First-principles data

Q: What does r2SCAN+rVV10 give for a film of Ta(111) on In6S7(001) (remark: this method failed a lab check: work of separation)?
A: The work of separation (WoS) is 3.01 J m⁻².

Task: estimate the r2SCAN+rVV10 result for a film of Zr9S2(110) on Bi2O2Te(101) (remark: this method failed a lab check: work of separation).
Answer: work of separation (WoS) 3.34 J m⁻²

Q: What does r2SCAN+rVV10 give for a film of rhombohedral GeTe(11-20) on Bi2Ti4O11(201)?
A: The work of separation (WoS) is 0.44 J m⁻², the shortest interfacial contact distance is 1.90 Å and the interfacial dipole energy is -0.05 eV.

Q: What does r2SCAN+rVV10 give for a film of NbSb2(10-1) on Nb2GaC(0001)?
A: The work of separation (WoS) is 2.70 J m⁻², the shortest interfacial contact distance is 2.64 Å and the V_CPD is 0.08 eV.

Q: What does r2SCAN+rVV10 give for Au(111)/Sc-terminated aluminium diboride-type ScB2(0001)?
A: The interfacial cleavage energy is 3.62 J m⁻², the θ_c is 0 ° and the equilibrium interfacial distance d_0 is 2.39 Å.

Q: What does r2SCAN+rVV10 give for Bi(0001)/HfO2(−111) (baddeleyite type) (remark: this method failed a lab check: a work of adhesion's change between two substrates)?
A: The interfacial cleavage energy is 0.37 J m⁻², the work of adhesion (capped at twice the metal surface energy) is 0.37 J m⁻² and the θ_c is 78 °.

Task: estimate the r2SCAN+rVV10 result for a film of δ-NbN(100) on AlInP2(100) [zincblende (110)] (remark: this method failed a lab check: work of separation).
Answer: work of separation (WoS) 1.06 J m⁻²

Q: What does r2SCAN+rVV10 give for a film of RbHoS2(0001) on BaTe2(112)?
A: The work of separation (WoS) is 0.26 J m⁻², the shortest interfacial contact distance is 3.57 Å and the interfacial dipole energy is -1.56 eV.

Q: What does r2SCAN+rVV10 give for Ba(110)/Hf-terminated orthorhombic perovskite-type SrHfO3(010) (remark: this method failed a lab check: a work of adhesion's change between two substrates)?
A: The interfacial cleavage energy is 1.54 J m⁻², the work of adhesion (capped at twice the metal surface energy) is 0.80 J m⁻² and the θ_c is 0 °.

Q: What does r2SCAN+rVV10 give for Pm-3m HfIr3(100) on Pnnm In4Se3(100) (remark: this method failed a lab check: work of separation)?
A: The work of separation (WoS) is 2.75 J m⁻².

Task: estimate the r2SCAN+rVV10 result for Pm-3n Cr3Si(100) on P6/mmm TaB2(10-12).
Answer: work of separation (WoS) 4.37 J m⁻², shortest interfacial contact distance 2.12 Å and V_CPD -0.12 eV

Q: What does r2SCAN+rVV10 give for a film of ZrTe3(001) on bcc W(110)?
A: The work of separation (WoS) is 1.77 J m⁻², the shortest interfacial contact distance is 2.77 Å and the V_CPD is 0.01 eV.

Q: What does r2SCAN+rVV10 give for a film of VN(100) on TiGa3(001)?
A: The work of separation (WoS) is 2.44 J m⁻², the shortest interfacial contact distance is 1.98 Å and the V_CPD is -0.78 eV.

Task: estimate the r2SCAN+rVV10 result for a film of NiMnSb(111) on β-W(111).
Answer: work of separation (WoS) 5.06 J m⁻², shortest interfacial contact distance 2.53 Å and V_CPD -0.37 eV

Task: estimate the r2SCAN+rVV10 result for Fd-3m LaPt2(111) on Pmc21 InGaN2(010) [wurtzite (10-10)] (remark: this method failed a lab check: work of separation).
Answer: work of separation (WoS) 2.78 J m⁻²

Task: estimate the r2SCAN+rVV10 result for P42/nmc HgI2(001) on R-3c MgCO3(10-14).
Answer: work of separation (WoS) 0.25 J m⁻², shortest interfacial contact distance 3.33 Å and interfacial dipole energy -0.36 eV